Calculated properties

We ran PBEsol on wolframite-type ScTaO₄ and found that its bulk modulus B_0 is 184 GPa.
We ran optPBE-vdW on cubic LiTiRuBi in F4̄3m and found that its bulk modulus B_0 is 118 GPa.
We ran PBEsol on Na3Ag3Sb2 in R-3m and found that its bulk modulus B_0 is 30 GPa.
We ran PBEsol on CsKBi2O4 in C2 and found that its bulk modulus B_0 is 22 GPa.